With HSE06@PBE, we obtain for the (11-20) face of trigonal Mg3P2 (P-3m1) (10.3 Å film) an E_vac − E_CBM of 3.26 eV.
With PBE, we obtain for a (010) film of InAl2P3 (about 12 Å thick ({110} on the underlying cubic axes), with Sb for the outermost P) an E_vac − E_CBM of 4.12 eV.
Calculations on the (100) face of orthorhombic Ag3PS4 (Pmn21) (3.8 Å film) with PBE+D3(BJ) yield an E_vac − E_CBM of 3.63 eV.
Calculations on a two-dimensional crystal of 2H-WSSe (3 layers) with PBE+D3(BJ) (remark: doubtful) yield an E_vac − E_CBM of 3.30 eV.
With r2SCAN+D3(BJ), we obtain for a sheet of rhombohedral Sb2Se3 (R-3m) (3 layers) an E_vac − E_CBM of 4.88 eV. In experiments on Sb2Se3 (Pnma), the electron affinity is 4.15 eV.
With HSE06, we obtain for a two-dimensional crystal of ordered SnS1.5Se0.5 an E_vac − E_CBM of 4.96 eV.
Calculations on the (100) face of orthorhombic GaB2N3 (Imm2) (5.4 Å film) with PBEsol yield an E_vac − E_CBM of 3.57 eV.
With LDA, we obtain for the (010) face of monoclinic ordered Cd0.75Hg0.25Te (Cm) (4.6 Å film) an E_vac − E_CBM of 3.42 eV.
Calculations on the (11-20) face of rhombohedral LiNbO3 (R3c) (10.3 Å film) with PBE yield an E_vac − E_CBM of 3.75 eV. As measured, LiNbO3 (R3c) has an electron affinity of 1.5 eV.
With r2SCAN, we obtain for a two-dimensional crystal of In2Ga4SeS5 (remark: doubtful) an E_vac − E_CBM of 4.23 eV.
Calculations on the (10-10) face of wurtzite AlN (P63mc) (5.4 Å film) with PBEsol+D3(BJ) yield an E_vac − E_CBM of 3.14 eV. When AlN (wurtzite, P63mc) is measured, the electron affinity is 1.9 eV (298 K).
With PBE, we obtain for the (001) face of powellite (CaMoO4) (5.8 Å film) an E_vac − E_CBM of 3.81 eV.
With PBEsol, we obtain for the (11-20) face of trigonal ordered Cd0.5Hg0.5S (P3m1) (8.3 Å film) an E_vac − E_CBM of 4.55 eV.
With LDA, we obtain for the (11-20) surface of MgZnSSe (P3m1) (16.1 Å film) an E_vac − E_CBM of 4.21 eV.
With LDA, we obtain for the (11-20) face of trigonal Pb3C2Ge (P3m1) (8.0 Å film) an E_vac − E_CBM of 4.40 eV.
Calculations on the (100) surface of Cd3SeS2 (Imm2) (4.2 Å film) with r2SCAN yield an E_vac − E_CBM of 3.72 eV.
Calculations on the (001) surface of Ge (P43212) (3.6 Å film, hydrogen-capped) with PBEsol yield an E_vac − E_CBM of 3.05 eV.
Calculations on the (010) face of monoclinic Mg2Zn4S3Te3 (Cm) (18.5 Å film) with HSE06@PBE yield an E_vac − E_CBM of 3.60 eV.
With HSE06, we obtain for a sheet of MnCl3 (P3212) (1 layer) (remark: not the ground state) an E_vac − E_CBM of 6.26 eV.
With LDA, we obtain for the (001) face of cubic HfOS (P213) (5.6 Å film) an E_vac − E_CBM of 3.32 eV.
Calculations on a slab cut parallel to the (001) plane of NaAsF6 (about 8 Å thick (on the ordered crystal's own axes), with Cl for the outermost F) with LDA yield an E_vac − E_CBM of 4.59 eV.
Calculations on the (11-20) face of rhombohedral ordered InP0.5Sb0.5 (R3m) (8.9 Å film) with RPBE yield an E_vac − E_CBM of 3.84 eV.
With LDA, we obtain for a slab cut parallel to the (001) plane of HfO2 (about 10 Å thick) an E_vac − E_CBM of 2.81 eV.
With LDA, we obtain for the (001) face of tetragonal Sc2GaN3 (I4/mmm) (19.7 Å film) an E_vac − E_CBM of 3.71 eV.
With HSEsol, we obtain for the (11-20) face of trigonal In3PAsSb (P3m1) (6.6 Å film) an E_vac − E_CBM of 4.34 eV.
With PBEsol, we obtain for the (10-10) surface of GaNbC2 (P63mc) (11.9 Å film) an E_vac − E_CBM of 3.12 eV.
Calculations on the (11-20) face of monoclinic ordered Ga0.4Al0.6As (Cm) (8.0 Å film) with PBEsol yield an E_vac − E_CBM of 4.25 eV.
With PBEsol, we obtain for the (11-20) face of trigonal AgInSe2 (P3m1) (4.3 Å film) an E_vac − E_CBM of 3.93 eV.
Calculations on the (110) surface of SnGeO4 (I41md) (9.4 Å film) with HSE06 yield an E_vac − E_CBM of 6.15 eV.
Calculations on a slab cut parallel to the (10-10) plane of GeTe (about 7 Å thick, with S for the outermost Te) with r2SCAN+SOC yield an E_vac − E_CBM of 4.71 eV.
Calculations on the (010) surface of Al2B3P5 (Cm) (5.1 Å film) with PBEsol yield an E_vac − E_CBM of 4.95 eV.
With PBE, we obtain for the (001) face of orthorhombic SrCuO2 (Cmcm) (8.0 Å film) an E_vac − E_CBM of 3.34 eV.